When wurtzite gallium mononitride ((11-20) biaxial strain, ε = -1.2%) is calculated with DFT-PBE, the (11-20) out-of-plane strain is 0.751 %. When MnMoN2 (space group P-6m2) (+1% biaxial strain in the (11-20) plane) is calculated with DFT-PBEsol, the (11-20) out-of-plane strain is -0.563 %. When hexagonal trisodium antimonide ((11-20) biaxial strain, ε = +2.4%) is calculated with DFT-PBEsol, the (11-20) out-of-plane strain is -1.162 %. When AlInPSb (space group P3m1) ((11-20) biaxial strain, ε = +0.75%) is calculated with DFT-PBEsol, the (11-20) out-of-plane strain is -0.524 %. We ran DFT-PBEsol on AuCu5I6 (space group P3m1) ((11-20) biaxial strain, ε = +1%) and found that its (11-20) out-of-plane strain is -1.123 %. We ran DFT-PBE on Ge5Si (space group P3m1) ((11-20) biaxial strain, ε = +1.5%) and found that its (11-20) out-of-plane strain is -0.579 %. We ran DFT (LDA) on AsBrZn2 (space group P3m1) ((11-20) biaxial strain, ε = +1.5%) and found that its (11-20) out-of-plane strain is -1.215 %. We ran DFT-r2SCAN on CWZr (space group P3m1) ((11-20) biaxial strain, ε = -0.75%) and found that its (11-20) out-of-plane strain is 0.558 %. We ran DFT-PBE on AuCuSnBi (space group P3m1) (+1% biaxial strain in the (11-20) plane) and found that its (11-20) out-of-plane strain is -1.201 %. We ran DFT-r2SCAN on ordered Si0.5Ge0.25Sn0.25 (space group P3m1) ((11-20) biaxial strain, ε = +0.8%) and found that its (11-20) out-of-plane strain is -0.603 %. When alpha-quartz SiO2 (space group P3121) (+1% biaxial strain in the (11-20) plane) is calculated with DFT-PBE, the (11-20) out-of-plane strain is -0.100 %. When Hf3N8Sn3 (space group R-3m) ((11-20) biaxial strain, ε = -1%) is calculated with DFT-PBEsol, the (11-20) out-of-plane strain is 0.700 %. We ran DFT-PBEsol on NiSn2Zn (space group P-3m1) ((11-20) biaxial strain, ε = -1.5%) and found that its (11-20) out-of-plane strain is 1.427 %. When Ba3O9SrTa2 (space group P-3m1) ((11-20) biaxial strain, ε = -0.8%) is calculated with DFT-PBEsol, the (11-20) out-of-plane strain is 0.587 %. When ordered Hg0.25Zn0.75Te (space group P3m1) ((11-20) biaxial strain, ε = -1.5%) is calculated with DFT-r2SCAN, the (11-20) out-of-plane strain is 1.337 %. We ran DFT-r2SCAN on Al2LaLuO6 (space group P-3m1) ((11-20) biaxial strain, ε = +1.5%) and found that its (11-20) out-of-plane strain is -1.855 %.